Calculated properties

With LAK on r2SCAN geometries, we obtain for an O atom (bonded to 2 In and 1 Zn; 2.79 Å from the defect) at an O vacancy holding one H (charge -1; as H on metal; the missing O was bonded to 1 In, 2 Ga and 1 Zn; nearest metals Zn at 1.6 Å, In at 2.0 Å, Ga at 2.3 Å, In at 3.2 Å and Ga at 3.4 Å) in reduced-density amorphous InGaZnO4 (ρ = 5.24 g cm⁻³) (remark: such values missed their lab check; a learned potential made the glass; it may ionize in a larger cell; metals trap two of the electrons, and in HSE06 such forms are almost never as stable as charge +1) an oxygen-17 quadrupolar coupling C_Q of 3.98 MHz.